When a platinum-for-rhodium substitution (site 2 of 3) in AgRh4La2As3 (C222) (1 of 12 replaced) is calculated with PET-OMat-S (machine-learned potential), the substitution energy E_sub is 0.3 eV.

We ran r2SCAN on Cu substituting for Mg in MgCdS2 (P-4m2) (1 in 8) and found that its substitution energy E_sub is 3.5 eV.

We ran HSE06 on Pb substituting for Sn in SrSnO3 (Cmcm) (1 in 6) (remark: doubtful: it includes the strain energy of another functional's geometry) and found that its substitution energy E_sub is 2.7 eV.

When Hf substituting for Al in B2 RuAl (Pm-3m) (1 in 16) is calculated with LDA (remark: doubtful: it includes the strain energy of another functional's geometry), the substitution energy E_sub is -0.4 eV.

When a silicon-for-phosphorus substitution (site 1 of 2) in In6P2As3Sb (P1) (1 of 4 replaced) is calculated with MACE-MPA-0 (machine-learned potential), the substitution energy E_sub is 1.0 eV.

When a tellurium-for-selenium substitution in Pd2SeS3 (P2_1) (1 of 4 replaced) is calculated with MS0 (remark: doubtful: it includes the strain energy of another functional's geometry), the substitution energy E_sub is 0.1 eV.

We ran PBEsol on a phosphorus-for-selenium substitution in Cu3AsSe4 (P-43m) (1 of 16 replaced) and found that its substitution energy E_sub is 0.5 eV.

When Pb substituting for Sr in Sr2SnO4 (P42/ncm) (1 in 8) is calculated with PBEsol, the substitution energy E_sub is 3.9 eV.

When an antimony-for-tungsten substitution in MoWTa2S8 (P-6m2) (1 of 4 replaced) is calculated with r2SCAN+D3(BJ), the substitution energy E_sub is 4.9 eV.

We ran PBEsol on a phosphorus-for-sulfur substitution in kesterite SnZnCu2S4 (1 of 16 replaced) and found that its substitution energy E_sub is 1.2 eV.

We ran r2SCAN on an antimony-for-sulfur substitution (2-fold site) in a sheet of Sn2S3 (1 of 18 replaced) and found that its substitution energy E_sub is 1.7 eV.

We ran SG4 on an iodine-for-tellurium substitution in Sn3S3Se2Te (P1) (1 of 4 replaced) (remark: doubtful: it includes the strain energy of another functional's geometry) and found that its substitution energy E_sub is -0.7 eV.

We ran HSE06 on a germanium-for-bismuth substitution in BiY2O2 (I4/mmm) (1 of 5 replaced) and found that its substitution energy E_sub is 1.2 eV.

We ran PBEsol on Mo substituting for Al in Ti3AlC (R-3m) (1 in 7) and found that its substitution energy E_sub is 1.8 eV.

When Ga substituting for Sn (6-fold site) in SrRuSn3 (I4mm) (1 in 15) is calculated with HSE06, the substitution energy E_sub is -0.1 eV.

We ran LDA on an oxygen-for-nitrogen substitution (next to 2 In, 3 Sc and 1 Y) in InSc2Y3N6 (Cm) (1 of 12 replaced) (remark: doubtful: it includes the strain energy of another functional's geometry) and found that its substitution energy E_sub is -2.7 eV.

We ran PBEsol+D3(BJ) on Si substituting for P (next to 1 Al and 3 Ga) in Ga7AlN6P2 (Cm) (1 in 4) (remark: doubtful: it includes the strain energy of another functional's geometry) and found that its substitution energy E_sub is 1.8 eV.

When an aluminum-for-indium substitution in Ga4InBAs6 (P-4m2) (1 of 4 replaced) is calculated with r2SCAN+rVV10, the substitution energy E_sub is -0.7 eV.

We ran PBEsol on I substituting for Te in Pt2Te (P63/mmc) (1 in 8) and found that its substitution energy E_sub is 1.0 eV.

When a niobium-for-tungsten substitution (next to 6 Se) in MoW3Se3Te5 (P3m1) (1 of 9 replaced) is calculated with SOGGA11 (remark: doubtful: it includes the strain energy of another functional's geometry), the substitution energy E_sub is -1.2 eV.

We ran PET-OMat-S (machine-learned potential) on a lead-for-gallium substitution (next to 6 Ga, 1 Pd and 7 Ru) in Ga6PdRu5 (C2/m) (1 of 12 replaced) and found that its substitution energy E_sub is 2.0 eV.

We ran BEEF-vdW on a cadmium-for-bismuth substitution in BiZr2As (P6_3/mmc) (1 of 8 replaced) (remark: doubtful: it includes the strain energy of another functional's geometry) and found that its substitution energy E_sub is 1.5 eV.

We ran vdW-DF3-opt2 on an arsenic-for-selenium substitution in ZnMgSeTe (R3m) (1 of 7 replaced) (remark: doubtful: it includes the strain energy of another functional's geometry) and found that its substitution energy E_sub is 2.4 eV.

When an arsenic-for-phosphorus substitution in CdPd5P (P4/mmm) (1 of 4 replaced) is calculated with HSE06, the substitution energy E_sub is 0.5 eV.